Calculated properties

Task: estimate the r²SCAN result for ordered Mg0.5Cd0.5GeP1.5As0.5 [P1].
Answer: D_calc 4.085 g/cm^3, mean NN distance 2.399 angstrom, unit-cell edge length a 5.785 angstrom, lattice parameter b 5.831 angstrom, cell parameter along the c axis 6.778 angstrom and average distance from the Mg site to its 4 nearest neighbors 2.549 angstrom

Task: estimate the PBEsol result for Fe1 Ti3 [P63/mmc].
Answer: D_calc 5.631 g/cm^3, mean NN distance 2.532 angstrom, unit-cell edge length a 5.825 angstrom, cell parameter along the c axis 4.003 angstrom and average distance from the Ti site to its 12 nearest neighbors 2.779 angstrom

Q: What does r²SCAN give for Bi1 Cl6 In1 Na2 [R3]?
A: The D_calc is 3.359 g/cm^3, the mean NN distance is 2.772 angstrom, the unit-cell edge length a is 7.192 angstrom, the cell parameter along the c axis is 19.28 angstrom and the average distance from the Cl site to its 4 nearest neighbors is 2.880 angstrom.

Task: estimate the r²SCAN result for PbHgSe2 [R-3m].
Answer: D_calc 8.876 g/cm^3, mean NN distance 2.946 angstrom, unit-cell edge length a 4.238 angstrom, cell parameter along the c axis 20.41 angstrom and shortest interatomic distance involving Pb 3.055 angstrom

Task: estimate the r²SCAN+D3(BJ) result for S8 Si3 Zr1 [P2/m].
Answer: D_calc 3.101 g/cm^3 and mean NN distance 2.345 angstrom

Q: What does PBEsol give for Cr1 Mg1 Mo1 O6 [Cm]?
A: The D_calc is 3.733 g/cm^3, the mean NN distance is 1.783 angstrom, the unit-cell edge length a is 9.861 angstrom, the lattice parameter b is 3.719 angstrom, the cell parameter along the c axis is 6.656 angstrom and the lattice angle β of the conventional cell is 102.1 degrees.

Q: What does r²SCAN give for Au1 F6 Li3 [R3]?
A: The D_calc is 5.231 g/cm^3, the mean NN distance is 1.952 angstrom, the unit-cell edge length a is 5.124 angstrom, the cell parameter along the c axis is 13.89 angstrom and the average distance from the Au site to its 6 nearest neighbors is 2.129 angstrom.

Q: What does r²SCAN give for Ga1 Rh6 Ta1 [P4/mmm]?
A: The D_calc is 12.71 g/cm^3, the mean NN distance is 2.708 angstrom, the unit-cell edge length a is 5.453 angstrom, the cell parameter along the c axis is 3.813 angstrom and the average distance from the Ta site to its 12 nearest neighbors is 2.721 angstrom.

Q: What does r²SCAN give for TiB12 [Fm-3m]?
A: The D_calc is 2.983 g/cm^3, the mean NN distance is 1.748 angstrom, the unit-cell edge length a is 7.340 angstrom and the average distance from the Ti site to its 24 nearest neighbors is 2.726 angstrom.

Q: What does r²SCAN give for Ru2 V3 [C2/m]?
A: The D_calc is 8.902 g/cm^3, the mean NN distance is 2.553 angstrom, the unit-cell edge length a is 7.266 angstrom, the lattice parameter b is 4.196 angstrom, the cell parameter along the c axis is 4.973 angstrom and the lattice angle β of the conventional cell is 119.1 degrees.

Q: What does PBEsol give for Mn2 Ni1 O6 Ti1 [R3]?
A: The D_calc is 5.315 g/cm^3, the mean NN distance is 1.911 angstrom, the unit-cell edge length a is 4.957 angstrom, the cell parameter along the c axis is 13.76 angstrom and the average distance from the Mn site to its 6 nearest neighbors is 1.990 angstrom.

Q: What does r²SCAN give for Ag1 Ir6 Ni1 [P4/mmm]?
A: The D_calc is 19.26 g/cm^3, the mean NN distance is 2.676 angstrom, the unit-cell edge length a is 3.845 angstrom, the cell parameter along the c axis is 7.696 angstrom and the average distance from the Ni site to its 12 nearest neighbors is 2.681 angstrom.

Task: estimate the HSE06+D3 result for Ca2 Cl6 Pb1 [P-31m].
Answer: D_calc 3.094 g/cm^3, mean NN distance 2.773 angstrom, unit-cell edge length a 7.261 angstrom, cell parameter along the c axis 5.878 angstrom and average distance from the Cl site to its 3 nearest neighbors 2.804 angstrom

Q: What does PBEsol give for Co13 Ti3 [P-6m2]?
A: The D_calc is 8.574 g/cm^3, the mean NN distance is 2.423 angstrom, the unit-cell edge length a is 4.992 angstrom, the cell parameter along the c axis is 8.165 angstrom and the average distance from the Co site to its 12 nearest neighbors is 2.493 angstrom.

Task: estimate the HSE06 result for Mg2Cd3S5 [I-4m2].
Answer: D_calc 3.729 g/cm^3, mean NN distance 2.492 angstrom, unit-cell edge length a 4.105 angstrom, cell parameter along the c axis 28.87 angstrom and average distance from the S site to its 4 nearest neighbors 2.510 angstrom

Task: estimate the PBEsol result for Cu1 Fe1 Ni1 Pt1 [I-4m2].
Answer: D_calc 12.73 g/cm^3, mean NN distance 2.566 angstrom, unit-cell edge length a 3.700 angstrom, cell parameter along the c axis 7.111 angstrom and average distance from the Ni site to its 12 nearest neighbors 2.583 angstrom

Q: What does r²SCAN give for Li6 Ta7 [R-3m]?
A: The D_calc is 10.40 g/cm^3, the mean NN distance is 2.554 angstrom, the unit-cell edge length a is 4.846 angstrom, the cell parameter along the c axis is 30.82 angstrom and the average distance from the Li site to its 12 nearest neighbors is 2.808 angstrom.

Q: What does r²SCAN give for hafnium [R-3m]?
A: The D_calc is 13.28 g/cm^3, the mean NN distance is 3.130 angstrom, the unit-cell edge length a is 3.184 angstrom, the cell parameter along the c axis is 22.88 angstrom and the average distance from the Hf site to its 12 nearest neighbors is 3.161 angstrom.
Measurements on Hf (hcp (A3 type), P63/mmc) find a density of 13.3 g/cm³ (293 K, X-ray density).

Q: What does PBEsol give for KBiRu2O6 [P4/mmm]?
A: The D_calc is 7.636 g/cm^3, the mean NN distance is 2.087 angstrom, the unit-cell edge length a is 3.970 angstrom, the cell parameter along the c axis is 7.536 angstrom and the average distance from the Bi site to its 12 nearest neighbors is 2.646 angstrom.

Task: estimate the r²SCAN result for Co1 F6 Ga1 [R-3].
Answer: D_calc 4.324 g/cm^3, mean NN distance 1.893 angstrom, unit-cell edge length a 4.945 angstrom, cell parameter along the c axis 13.20 angstrom and average distance from the Ga site to its 6 nearest neighbors 1.890 angstrom

Task: estimate the r²SCAN+D3(BJ) result for ordered MoReS3.5Te0.5 [Pm].
Answer: D_calc 6.831 g/cm^3, mean NN distance 2.412 angstrom, unit-cell edge length a 5.537 angstrom, lattice parameter b 3.181 angstrom, cell parameter along the c axis 12.65 angstrom and lattice angle β of the conventional cell 90.36 degrees

Q: What does r²SCAN give for Nb3 Ta4 [P6/mmm]?
A: The D_calc is 12.89 g/cm^3, the mean NN distance is 2.714 angstrom, the unit-cell edge length a is 5.218 angstrom, the cell parameter along the c axis is 5.478 angstrom and the average distance from the Nb site to its 4 nearest neighbors is 2.609 angstrom.

Task: estimate the r²SCAN result for Lu1 S4 Te2 Y3 [P-1] (P-1 chemical order, 43% hetero-pairs).
Answer: D_calc 4.601 g/cm^3, mean NN distance 2.768 angstrom, unit-cell edge length a 7.504 angstrom, lattice parameter b 8.340 angstrom and cell parameter along the c axis 10.64 angstrom

Task: estimate the r²SCAN result for As1 Hf6 Sn2 [P-62m].
Answer: D_calc 12.18 g/cm^3, mean NN distance 2.827 angstrom, unit-cell edge length a 7.565 angstrom, cell parameter along the c axis 3.807 angstrom and average distance from the Sn site to its 9 nearest neighbors 2.968 angstrom